| Crystal | System | Method | Remark | Result |
|---|---|---|---|---|
| gas-phase reaction RhCp(CO)2 + NH3 → Rh(NH2)(CO)2 + CpH | - | transition-state theory on r2SCAN-D4//PBE0-D3(BJ) | not checked against measurements; the saddle lies below the separated products; the barrier from the reactants' complex may be much higher | base-10 logarithm of the per-molecule reaction rate in s⁻¹ at 200 °C and p(co-reactant) = 100 Pa -10.7; base-10 logarithm of the per-molecule reaction rate in s⁻¹ at 300 °C and p(co-reactant) = 100 Pa -7.7; base-10 logarithm of the per-molecule reaction rate in s⁻¹ at 400 °C and p(co-reactant) = 100 Pa -6.2 |
| gas-phase reaction InMe3 + H2S → InMe2(SH) + CH4 | - | transition-state theory on CCSD(T)//PBE0-D3(BJ) | not checked against measurements; the barrier from the reactants' complex may be much higher | base-10 logarithm of the per-molecule reaction rate in s⁻¹ at 200 °C and p(co-reactant) = 100 Pa -2.5; base-10 logarithm of the per-molecule reaction rate in s⁻¹ at 300 °C and p(co-reactant) = 100 Pa -1.6; base-10 logarithm of the per-molecule reaction rate in s⁻¹ at 400 °C and p(co-reactant) = 100 Pa -0.9 |
| gas-phase reaction Y(OMe)3 + H2O → Y(OH)(OMe)2 + MeOH | - | transition-state theory on ωB97M(2)//PBE0-D3(BJ) | not checked against measurements; the saddle lies below the separated products; the reactants first form a complex; the barrier from the reactants' complex may be much higher; at the collision or kT/h limit | base-10 logarithm of the per-molecule reaction rate in s⁻¹ at 400 °C and p(co-reactant) = 100 Pa 6.9 |
| gas-phase reaction Ga(dmap) + H2O → Ga(OH) + Hdmap | dmap: 1-dimethylamino-2-propoxo | transition-state theory on CCSD(T)//PBE0-D3(BJ) | not checked against measurements; the saddle lies below the separated products; the reactants first form a complex; the barrier from the reactants' complex may be much higher | base-10 logarithm of the per-molecule reaction rate in s⁻¹ at 200 °C and p(co-reactant) = 100 Pa 2.7; base-10 logarithm of the per-molecule reaction rate in s⁻¹ at 300 °C and p(co-reactant) = 100 Pa 2.6; base-10 logarithm of the per-molecule reaction rate in s⁻¹ at 400 °C and p(co-reactant) = 100 Pa 2.5 |
| gas-phase reaction HfCp2Cl2 + H2O → HfCp2Cl(OH) + HCl | - | transition-state theory on PBE0-D3(BJ) | not checked against measurements; the saddle lies below the separated products; the barrier from the reactants' complex may be much higher | base-10 logarithm of the per-molecule reaction rate in s⁻¹ at 200 °C and p(co-reactant) = 100 Pa -1.0; base-10 logarithm of the per-molecule reaction rate in s⁻¹ at 300 °C and p(co-reactant) = 100 Pa -0.5; base-10 logarithm of the per-molecule reaction rate in s⁻¹ at 400 °C and p(co-reactant) = 100 Pa -0.1 |
| gas-phase reaction Cu(dmap) + H2O → Cu(OH) + Hdmap | dmap: 1-dimethylamino-2-propoxo | transition-state theory on ωB97M(2)//PBE0-D3(BJ) | not checked against measurements; the saddle lies below the separated products; the reactants first form a complex; the barrier from the reactants' complex may be much higher | base-10 logarithm of the per-molecule reaction rate in s⁻¹ at 200 °C and p(co-reactant) = 100 Pa 1.6; base-10 logarithm of the per-molecule reaction rate in s⁻¹ at 300 °C and p(co-reactant) = 100 Pa 2.6; base-10 logarithm of the per-molecule reaction rate in s⁻¹ at 400 °C and p(co-reactant) = 100 Pa 3.4 |
| gas-phase reaction Rh(MeCp)(C2H4)2 + NH3 → Rh(NH2)(C2H4)2 + MeCpH | - | transition-state theory on ωB97M-V//PBE0-D3(BJ) | not checked against measurements; the saddle lies below the separated products; the barrier from the reactants' complex may be much higher | base-10 logarithm of the per-molecule reaction rate in s⁻¹ at 200 °C and p(co-reactant) = 100 Pa -16.8; base-10 logarithm of the per-molecule reaction rate in s⁻¹ at 300 °C and p(co-reactant) = 100 Pa -13.5; base-10 logarithm of the per-molecule reaction rate in s⁻¹ at 400 °C and p(co-reactant) = 100 Pa -11.2 |
| the gas-phase reaction NbH5 + NH3 → NbH4(NH2) + H2 | - | transition-state theory on PBE0-D3(BJ)//ωB97M-V | not checked against measurements; the reactants first form a complex; the barrier from the reactants' complex may be much higher; at the collision or kT/h limit | base-10 logarithm of the per-molecule reaction rate in s⁻¹ at 200 °C and p(co-reactant) = 100 Pa 7.0; base-10 logarithm of the per-molecule reaction rate in s⁻¹ at 300 °C and p(co-reactant) = 100 Pa 7.0; base-10 logarithm of the per-molecule reaction rate in s⁻¹ at 400 °C and p(co-reactant) = 100 Pa 6.9 |
| gas-phase reaction BiF3 + H2O → BiF2(OH) + HF | - | transition-state theory on PBE0-D3(BJ) | not checked against measurements; the saddle lies below the separated products; the barrier from the reactants' complex may be much higher | base-10 logarithm of the per-molecule reaction rate in s⁻¹ at 200 °C and p(co-reactant) = 100 Pa 2.4; base-10 logarithm of the per-molecule reaction rate in s⁻¹ at 300 °C and p(co-reactant) = 100 Pa 2.4; base-10 logarithm of the per-molecule reaction rate in s⁻¹ at 400 °C and p(co-reactant) = 100 Pa 2.5 |
| gas-phase reaction ReF6 + H2O → ReF5(OH) + HF | - | transition-state theory on CCSD(T)//PBE0-D3(BJ) | not checked against measurements; spin-orbit coupling is treated only roughly; the barrier from the reactants' complex may be much higher | base-10 logarithm of the per-molecule reaction rate in s⁻¹ at 200 °C and p(co-reactant) = 100 Pa -5.3; base-10 logarithm of the per-molecule reaction rate in s⁻¹ at 300 °C and p(co-reactant) = 100 Pa -4.0; base-10 logarithm of the per-molecule reaction rate in s⁻¹ at 400 °C and p(co-reactant) = 100 Pa -3.0 |
| gas-phase reaction Rh(thd)(CO)2 + H2 → RhH(CO)2 + Hthd | thd: 2,2,6,6-tetramethyl-3,5-heptanedionato | transition-state theory on r2SCAN-D4//ωB97M-V | not checked against measurements; the saddle lies below the separated products; oxidative addition wasn't searched | base-10 logarithm of the per-molecule reaction rate in s⁻¹ at 200 °C and p(co-reactant) = 100 Pa -8.4; base-10 logarithm of the per-molecule reaction rate in s⁻¹ at 300 °C and p(co-reactant) = 100 Pa -6.1; base-10 logarithm of the per-molecule reaction rate in s⁻¹ at 400 °C and p(co-reactant) = 100 Pa -4.5 |
| the gas-phase reaction SiH2I2 + HF → SiH2FI + HI | - | transition-state theory on r2SCAN-D4//PBE0-D3(BJ) | not checked against measurements; the barrier from the reactants' complex may be much higher | base-10 logarithm of the per-molecule reaction rate in s⁻¹ at 200 °C and p(co-reactant) = 100 Pa -6.6; base-10 logarithm of the per-molecule reaction rate in s⁻¹ at 300 °C and p(co-reactant) = 100 Pa -4.9; base-10 logarithm of the per-molecule reaction rate in s⁻¹ at 400 °C and p(co-reactant) = 100 Pa -3.7 |
| gas-phase reaction SbMe3 + NH3 → SbMe2(NH2) + CH4 | - | transition-state theory on ωB97M(2)//PBE0-D3(BJ) | not checked against measurements; the barrier from the reactants' complex may be much higher | base-10 logarithm of the per-molecule reaction rate in s⁻¹ at 200 °C and p(co-reactant) = 100 Pa -19.1; base-10 logarithm of the per-molecule reaction rate in s⁻¹ at 300 °C and p(co-reactant) = 100 Pa -15.2; base-10 logarithm of the per-molecule reaction rate in s⁻¹ at 400 °C and p(co-reactant) = 100 Pa -12.4 |
| gas-phase reaction Ge2H6 + NH3 → GeH2(GeH3)(NH2) + H2 | - | transition-state theory on PBE0-D3(BJ) | not checked against measurements; the barrier from the reactants' complex may be much higher | base-10 logarithm of the per-molecule reaction rate in s⁻¹ at 200 °C and p(co-reactant) = 100 Pa -17.5; base-10 logarithm of the per-molecule reaction rate in s⁻¹ at 300 °C and p(co-reactant) = 100 Pa -13.9; base-10 logarithm of the per-molecule reaction rate in s⁻¹ at 400 °C and p(co-reactant) = 100 Pa -11.3 |
| the gas-phase reaction BEt3 + NH3 → BEt2(NH2) + C2H6 | - | transition-state theory on PBE0-D3(BJ) | not checked against measurements; the barrier from the reactants' complex may be much higher | base-10 logarithm of the per-molecule reaction rate in s⁻¹ at 200 °C and p(co-reactant) = 100 Pa -6.5; base-10 logarithm of the per-molecule reaction rate in s⁻¹ at 300 °C and p(co-reactant) = 100 Pa -4.9; base-10 logarithm of the per-molecule reaction rate in s⁻¹ at 400 °C and p(co-reactant) = 100 Pa -3.8 |
| gas-phase reaction TiCp2Cl2 + SiH4 → TiCp2HCl + SiH3Cl | - | transition-state theory on ωB97M-V//PBE0-D3(BJ) | not checked against measurements | base-10 logarithm of the per-molecule reaction rate in s⁻¹ at 200 °C and p(co-reactant) = 100 Pa -10.4; base-10 logarithm of the per-molecule reaction rate in s⁻¹ at 300 °C and p(co-reactant) = 100 Pa -8.1; base-10 logarithm of the per-molecule reaction rate in s⁻¹ at 400 °C and p(co-reactant) = 100 Pa -6.4 |
| the gas-phase reaction Ta(NMe2)5 + H2S → Ta(NMe2)4(SH) + HNMe2 | - | transition-state theory on ωB97M-V//PBE0-D3(BJ) | not checked against measurements; the barrier from the reactants' complex may be much higher | base-10 logarithm of the per-molecule reaction rate in s⁻¹ at 200 °C and p(co-reactant) = 100 Pa -0.4; base-10 logarithm of the per-molecule reaction rate in s⁻¹ at 300 °C and p(co-reactant) = 100 Pa 0.0; base-10 logarithm of the per-molecule reaction rate in s⁻¹ at 400 °C and p(co-reactant) = 100 Pa 0.3 |
| gas-phase reaction Ti(NMe2)4 + H2O → Ti(NMe2)3(OH) + HNMe2 | - | transition-state theory on ωB97M-V//PBE0-D3(BJ) | not checked against measurements; the barrier from the reactants' complex may be much higher | base-10 logarithm of the per-molecule reaction rate in s⁻¹ at 200 °C and p(co-reactant) = 100 Pa 1.0; base-10 logarithm of the per-molecule reaction rate in s⁻¹ at 300 °C and p(co-reactant) = 100 Pa 1.2; base-10 logarithm of the per-molecule reaction rate in s⁻¹ at 400 °C and p(co-reactant) = 100 Pa 1.4 |
| the gas-phase reaction SiH2(NHtBu)2 + HF → SiH2F(NHtBu) + tBuNH2 | - | transition-state theory on ωB97M-V//PBE0-D3(BJ) | not checked against measurements; the barrier from the reactants' complex may be much higher | base-10 logarithm of the per-molecule reaction rate in s⁻¹ at 200 °C and p(co-reactant) = 100 Pa 1.7; base-10 logarithm of the per-molecule reaction rate in s⁻¹ at 300 °C and p(co-reactant) = 100 Pa 1.8; base-10 logarithm of the per-molecule reaction rate in s⁻¹ at 400 °C and p(co-reactant) = 100 Pa 1.9 |
| gas-phase reaction Ca(Me-amd)2 + H2O → Ca(OH)(Me-amd) + HMe-amd | Me-amd: N,N'-dimethylacetamidinato | transition-state theory on r2SCAN-D4//PBE0-D3(BJ) | not checked against measurements; the saddle lies below the separated products; the reactants first form a complex; the barrier from the reactants' complex may be much higher | base-10 logarithm of the per-molecule reaction rate in s⁻¹ at 200 °C and p(co-reactant) = 100 Pa 5.1; base-10 logarithm of the per-molecule reaction rate in s⁻¹ at 300 °C and p(co-reactant) = 100 Pa 5.8; base-10 logarithm of the per-molecule reaction rate in s⁻¹ at 400 °C and p(co-reactant) = 100 Pa 6.3 |
| gas-phase reaction Sb(NEtMe)3 + NH3 → Sb(NH2)(NEtMe)2 + HNEtMe | - | transition-state theory on ωB97M-V//PBE0-D3(BJ) | not checked against measurements; the barrier from the reactants' complex may be much higher | base-10 logarithm of the per-molecule reaction rate in s⁻¹ at 200 °C and p(co-reactant) = 100 Pa -7.2; base-10 logarithm of the per-molecule reaction rate in s⁻¹ at 300 °C and p(co-reactant) = 100 Pa -5.6; base-10 logarithm of the per-molecule reaction rate in s⁻¹ at 400 °C and p(co-reactant) = 100 Pa -4.4 |
| gas-phase reaction Mo(NtBu)2(StBu)2 + H2 → Mo(NtBu)2H(StBu) + tBuSH | - | transition-state theory on ωB97M-V//PBE0-D3(BJ) | not checked against measurements | base-10 logarithm of the per-molecule reaction rate in s⁻¹ at 200 °C and p(co-reactant) = 100 Pa -10.7; base-10 logarithm of the per-molecule reaction rate in s⁻¹ at 300 °C and p(co-reactant) = 100 Pa -8.1; base-10 logarithm of the per-molecule reaction rate in s⁻¹ at 400 °C and p(co-reactant) = 100 Pa -6.3 |
| gas-phase reaction SiMe2(OMe)2 + NH3 → SiMe2(NH2)(OMe) + MeOH | - | transition-state theory on PBE0-D3(BJ) | not checked against measurements; the barrier from the reactants' complex may be much higher | base-10 logarithm of the per-molecule reaction rate in s⁻¹ at 200 °C and p(co-reactant) = 100 Pa -11.2; base-10 logarithm of the per-molecule reaction rate in s⁻¹ at 300 °C and p(co-reactant) = 100 Pa -8.8; base-10 logarithm of the per-molecule reaction rate in s⁻¹ at 400 °C and p(co-reactant) = 100 Pa -7.1 |
| the gas-phase reaction MoCpEt(CO)3 + NH3 → MoEt(NH2)(CO)3 + CpH | - | transition-state theory on ωB97M(2)//PBE0-D3(BJ) | not checked against measurements; the saddle lies below the separated products; the barrier from the reactants' complex may be much higher | base-10 logarithm of the per-molecule reaction rate in s⁻¹ at 200 °C and p(co-reactant) = 100 Pa -20.0; base-10 logarithm of the per-molecule reaction rate in s⁻¹ at 300 °C and p(co-reactant) = 100 Pa -16.1; base-10 logarithm of the per-molecule reaction rate in s⁻¹ at 400 °C and p(co-reactant) = 100 Pa -13.3 |
| gas-phase reaction SiMe3(NHSiMe3) + H2O → SiMe2(NHSiMe3)(OH) + CH4 | - | transition-state theory on ωB97M(2)//PBE0-D3(BJ) | not checked against measurements; the barrier from the reactants' complex may be much higher | base-10 logarithm of the per-molecule reaction rate in s⁻¹ at 200 °C and p(co-reactant) = 100 Pa -19.3; base-10 logarithm of the per-molecule reaction rate in s⁻¹ at 300 °C and p(co-reactant) = 100 Pa -15.7; base-10 logarithm of the per-molecule reaction rate in s⁻¹ at 400 °C and p(co-reactant) = 100 Pa -13.1 |
| the gas-phase reaction Si(OH)(OtBu)3 + HF → SiF(OH)(OtBu)2 + tBuOH | - | transition-state theory on PBE0-D3(BJ) | not checked against measurements; the barrier from the reactants' complex may be much higher | base-10 logarithm of the per-molecule reaction rate in s⁻¹ at 200 °C and p(co-reactant) = 100 Pa -4.3; base-10 logarithm of the per-molecule reaction rate in s⁻¹ at 300 °C and p(co-reactant) = 100 Pa -3.3; base-10 logarithm of the per-molecule reaction rate in s⁻¹ at 400 °C and p(co-reactant) = 100 Pa -2.5 |
| gas-phase reaction Cu(thd)2 + HF → CuF(thd) + Hthd | thd: 2,2,6,6-tetramethyl-3,5-heptanedionato | transition-state theory on ωB97M(2)//ωB97M-V | not checked against measurements; the saddle lies below the separated products; the barrier from the reactants' complex may be much higher | base-10 logarithm of the per-molecule reaction rate in s⁻¹ at 200 °C and p(co-reactant) = 100 Pa 0.9; base-10 logarithm of the per-molecule reaction rate in s⁻¹ at 300 °C and p(co-reactant) = 100 Pa 1.3; base-10 logarithm of the per-molecule reaction rate in s⁻¹ at 400 °C and p(co-reactant) = 100 Pa 1.5 |
| gas-phase reaction Hf(MeCp)2Me(OMe) + H2O → Hf(MeCp)2Me(OH) + MeOH | - | transition-state theory on r2SCAN-D4//PBE0-D3(BJ) | not checked against measurements; the barrier from the reactants' complex may be much higher | base-10 logarithm of the per-molecule reaction rate in s⁻¹ at 200 °C and p(co-reactant) = 100 Pa -0.8; base-10 logarithm of the per-molecule reaction rate in s⁻¹ at 300 °C and p(co-reactant) = 100 Pa -0.4; base-10 logarithm of the per-molecule reaction rate in s⁻¹ at 400 °C and p(co-reactant) = 100 Pa -0.1 |
| gas-phase reaction SiH3(NEt2) + HF → SiH3F + HNEt2 | - | transition-state theory on ωB97M-V//PBE0-D3(BJ) | not checked against measurements; the barrier from the reactants' complex may be much higher | base-10 logarithm of the per-molecule reaction rate in s⁻¹ at 200 °C and p(co-reactant) = 100 Pa 1.2; base-10 logarithm of the per-molecule reaction rate in s⁻¹ at 300 °C and p(co-reactant) = 100 Pa 1.4; base-10 logarithm of the per-molecule reaction rate in s⁻¹ at 400 °C and p(co-reactant) = 100 Pa 1.5 |
| gas-phase reaction Rh(iPr-amd)(C2H4)2 + H2 → RhH(C2H4)2 + HiPr-amd | iPr-amd: N,N'-diisopropylacetamidinato | transition-state theory on ωB97M-V//PBE0-D3(BJ) | not checked against measurements; the saddle lies below the separated products; oxidative addition wasn't searched | base-10 logarithm of the per-molecule reaction rate in s⁻¹ at 200 °C and p(co-reactant) = 100 Pa -4.7; base-10 logarithm of the per-molecule reaction rate in s⁻¹ at 300 °C and p(co-reactant) = 100 Pa -3.3; base-10 logarithm of the per-molecule reaction rate in s⁻¹ at 400 °C and p(co-reactant) = 100 Pa -2.3 |
| gas-phase reaction GaMe3 + H2O → GaMe2(OH) + CH4 | - | transition-state theory on ωB97M-V//PBE0-D3(BJ) | not checked against measurements; the barrier from the reactants' complex may be much higher | base-10 logarithm of the per-molecule reaction rate in s⁻¹ at 200 °C and p(co-reactant) = 100 Pa -2.8; base-10 logarithm of the per-molecule reaction rate in s⁻¹ at 300 °C and p(co-reactant) = 100 Pa -1.8; base-10 logarithm of the per-molecule reaction rate in s⁻¹ at 400 °C and p(co-reactant) = 100 Pa -1.1 |
| gas-phase reaction SiH(NMe2)3 + HF → SiF(NMe2)3 + H2 | - | transition-state theory on ωB97M-V//PBE0-D3(BJ) | not checked against measurements; the barrier from the reactants' complex may be much higher | base-10 logarithm of the per-molecule reaction rate in s⁻¹ at 200 °C and p(co-reactant) = 100 Pa -9.2; base-10 logarithm of the per-molecule reaction rate in s⁻¹ at 300 °C and p(co-reactant) = 100 Pa -7.1; base-10 logarithm of the per-molecule reaction rate in s⁻¹ at 400 °C and p(co-reactant) = 100 Pa -5.6 |